Calculated properties

1. RhSe2 (P-3m1): LDA near-Fermi-level density of states (DOS, window half-width ≈ 0.2 eV) 0.623 states/eV per atom, avg. Fermi velocity vF 5.046 10⁵ m/s
2. HfZrTi2N4 (Cm), -1.5% uniaxial strain along [010]: r2SCAN near-Fermi-level density of states (DOS, window half-width ≈ 0.2 eV) 0.377 states/eV per atom
3. CrCS (Pmn2_1), uniaxial strain ∥ [001]: -0.5%: PBEsol near-Fermi-level density of states (DOS, window half-width ≈ 0.2 eV) 0.636 states/eV per atom, energy relative to the unstrained structure 0.310 meV atom⁻¹, longitudinal stress in uniaxial tension (+) or compression (−) -1.618 GPa
4. Li2NbOsS6 (R3): LDA near-Fermi-level density of states (DOS, window half-width ≈ 0.2 eV) 0.649 states/eV per atom
5. MnFe3Pd2Pt2 (P4mm), uniaxial strain ∥ [001]: -2.4%: PBE near-Fermi-level density of states (DOS, window half-width ≈ 0.2 eV) 0.720 states/eV per atom, spin polarization around the Fermi energy -53.34 %, largest local magnetic moment (spin contribution) 3.710 μ_B, energy relative to the unstrained structure 4.137 meV atom⁻¹, longitudinal stress in uniaxial tension (+) or compression (−) -3.583 GPa
6. Mn2AlC2 (Cmmm), on the lattice of Mn2AlB2: PBE near-Fermi-level density of states (DOS, window half-width ≈ 0.2 eV) 0.469 states/eV per atom, spin polarization around the Fermi energy 17.93 %, largest local magnetic moment (spin contribution) 1.391 μ_B
7. LuAuSn (F-43m), 3 GPa: PBEsol near-Fermi-level density of states (DOS, window half-width ≈ 0.2 eV) 0.064 states/eV per atom
8. Fe3PdN (Pm-3m): PBEsol near-Fermi-level density of states (DOS, window half-width ≈ 0.2 eV) 0.895 states/eV per atom, spin polarization around the Fermi energy -56.32 %, largest local magnetic moment (spin contribution) 2.500 μ_B
9. CuO (Cmce), +1.2% biaxial strain in the (001) plane: r2SCAN+rVV10 near-Fermi-level density of states (DOS, window half-width ≈ 0.2 eV) 0.639 states/eV per atom
10. WMo (Cmmm), +2% isotropic strain within the (001) plane: r2SCAN (remark: doubtful: the k-mesh, or the interpolation on it, may be too coarse) near-Fermi-level density of states (DOS, window half-width ≈ 0.2 eV) 0.483 states/eV per atom
11. WReS3Se (P3m1): PBE near-Fermi-level density of states (DOS, window half-width ≈ 0.2 eV) 0.462 states/eV per atom, spin polarization around the Fermi energy 19.32 %, largest local magnetic moment (spin contribution) 0.446 μ_B
12. GeSi3C4 (Cm): r2SCAN+SOC near-Fermi-level density of states (DOS, window half-width ≈ 0.2 eV) 0.148 states/eV per atom
13. InCo3BiS2 (R-3m): PBEsol near-Fermi-level density of states (DOS, window half-width ≈ 0.2 eV) 0.492 states/eV per atom, spin polarization around the Fermi energy 28.58 %, largest local magnetic moment (spin contribution) 0.289 μ_B
14. Sr2TiNbO6 (P4/mmm): PBE+rVV10L near-Fermi-level density of states (DOS, window half-width ≈ 0.2 eV) 0.201 states/eV per atom
15. CoFe (P-6m2): r2SCAN (remark: not the ground state) near-Fermi-level density of states (DOS, window half-width ≈ 0.2 eV) 1.163 states/eV per atom, spin polarization around the Fermi energy -78.30 %, largest local magnetic moment (spin contribution) 2.775 μ_B [lab value: Fe0.5Co0.5 (alloy): ordered moment 2.9 μB (for Fe, neutron diffraction)]
16. TaNbCN (R3m): LDA (VWN) near-Fermi-level density of states (DOS, window half-width ≈ 0.2 eV) 0.299 states/eV per atom, avg. Fermi velocity vF 7.804 10⁵ m/s